Calculated properties

r2SCAN on r2SCAN+rVV10 geometries predicts that a free-standing (111) film of 3 cation layers cut from polar orthorhombic (Pca21) HfO2 (polar axis c, bare) (remark: not checked against measurements; includes the effect of the field from its faces' net charge) has a surface excess energy per unit area relative to the parent crystal, averaged over both sides of 1.427 J m-2 and an E_rel (reference: bulk monoclinic P21/c) of 728.6 meV per cation. r2SCAN on r2SCAN+rVV10 geometries predicts that a free-standing (011) film of 8 cation layers cut from polar orthorhombic (Pca21) ZrO2 (polar axis c, with 1 × (3 O replaced by 2 N) on each face per 38 Å² cell) (remark: not checked against measurements; includes the effect of the field from its faces' net charge; it may have no barrier to the lower form; only metastable) has a slab excess energy over the bulk crystal and isolated NH₃ and H₂O at 0 K, divided by the combined area of both faces of 3.491 J m-2 and an E − E_ref (ref.: bulk monoclinic P21/c with isolated NH₃ and H₂O at 0 K) of 1080.5 meV per cation. PBEsol on r2SCAN+rVV10 geometries predicts that a free-standing (010) film of 4 cation layers cut from monoclinic (P21/c) Hf0.5Zr0.5O2 (Hf and Zr in alternate planes, bare) (remark: not checked against measurements; the film left that phase as it relaxed, and what it became depends on the search) has a surface excess energy per unit area relative to the parent crystal, averaged over both sides of 1.206 J m-2, an E_rel (reference: bulk monoclinic P21/c) of 500.0 meV per cation and an absolute vacuum-level difference between the two surfaces of 0.00 eV.